Simulation summary

Formula	Space group	Case	Method	Remark	Result
bcc titanium	-	-	DFT-PBE	-	density of states within about 0.2 eV of the Fermi energy 2.306 states/eV per atom; mean Fermi speed 2.955 10⁵ m/s
monoclinic PtNi3Si4	Pm	-1.5% biaxial strain in the (100) plane	SCAN	-	density of states within about 0.2 eV of the Fermi energy 0.276 states/eV per atom
tetragonal LaRu2P2	I4/mmm	-	DFT (LDA)	-	density of states within about 0.2 eV of the Fermi energy 0.502 states/eV per atom
tetragonal HfNb4N5	I4/m	+1.5% shear strain between [001] and [100]	DFT-PBE	-	density of states within about 0.2 eV of the Fermi energy 0.319 states/eV per atom; strain energy per atom 0.722 meV per atom; shearing stress (τ) 1.416 GPa
orthorhombic ordered Sn0.5Ge0.5	F222	-3.6% biaxial strain in the (100) plane	SCAN	-	density of states within about 0.2 eV of the Fermi energy 0.384 states/eV per atom
hexagonal GaTaGe2	P6_3mc	-	DFT-r2SCAN	doubtful	density of states within about 0.2 eV of the Fermi energy 0.254 states/eV per atom
zinc blende hafnium nitride	-	-	DFT-r2SCAN	-	density of states within about 0.2 eV of the Fermi energy 0.292 states/eV per atom
tetragonal Zr2OsCu	P4/mmm	+1.6% uniaxial strain along [110]	LDA+SOC	doubtful: the differences between the cells may be largely numerical noise or rounding	density of states within about 0.2 eV of the Fermi energy 0.823 states/eV per atom; mean Fermi speed 3.156 10⁵ m/s